We ran HSE06 hybrid DFT on the V_C–O_C complex in 3C-SiC (3C polytype, charge +1, spin 1/2, about Cs symmetry, nucleus: Si with 3 C at 1.87 to 1.91 Å and 1 Si at 2.63 Å, with the most spin, mean of 2 alike) (remark: the isotropic part lacks core polarization) and found that its smallest-magnitude principal value of the ²⁹Si hyperfine tensor is -187 MHz, its middle principal silicon-29 HFC value by magnitude is -190 MHz and its silicon-29 hyperfine interaction along the principal axis of strongest coupling is -277 MHz. When a vacancy of Si next to interstitial O in diamond cubic Si [Fd-3m] (charge -1, spin 1/2, about C2v symmetry, nucleus: Si with 4 Si at 2.36 to 2.37 Å, 6.08 Å from the atom with the most spin, mean of 2 alike) is calculated with HSE06 hybrid DFT (remark: the isotropic part lacks core polarization), the smallest-magnitude principal value of the ²⁹Si hyperfine tensor is -10.1 MHz, the middle principal silicon-29 HFC value by magnitude is -10.4 MHz and the silicon-29 hyperfine interaction along the principal axis of strongest coupling is -15.4 MHz. When the V_N–F_O complex in orthorhombic Si2N2O [Cmc2_1] (charge +1, spin 1/2, about C1 symmetry, nucleus: Si with 2 N at 1.72 to 1.73 Å, 2.65 Å from the atom with the most spin) is calculated with HSE06 hybrid DFT (remark: this charge is never the stable one; the isotropic part lacks core polarization), the smallest-magnitude principal value of the ²⁹Si hyperfine tensor is 65.0 MHz, the middle principal silicon-29 HFC value by magnitude is 125 MHz and the silicon-29 hyperfine interaction along the principal axis of strongest coupling is 133 MHz. When the Mg_Si–As_Si complex in alpha-quartz SiO2 (charge 0, spin 1/2, about C1 symmetry, nucleus: Si with 4 O at 1.61 to 1.63 Å, 3.77 Å from the atom with the most spin) is calculated with HSE06 hybrid DFT (remark: HSE06, which gave the structure, may spread the hole too far; the isotropic part lacks core polarization), the smallest-magnitude principal value of the ²⁹Si hyperfine tensor is 12.5 MHz, the middle principal silicon-29 HFC value by magnitude is 16.3 MHz and the silicon-29 hyperfine interaction along the principal axis of strongest coupling is 16.4 MHz. When the C_i defect in β-Si3N4 (charge +1, spin 1/2, about C1 symmetry, nucleus: Si with 4 N at 1.71 to 1.89 Å, 2.74 Å from the atom with the most spin) is calculated with HSE06 hybrid DFT (remark: the isotropic part lacks core polarization), the smallest-magnitude principal value of the ²⁹Si hyperfine tensor is -49.2 MHz, the middle principal silicon-29 HFC value by magnitude is -49.7 MHz and the silicon-29 hyperfine interaction along the principal axis of strongest coupling is -57.6 MHz.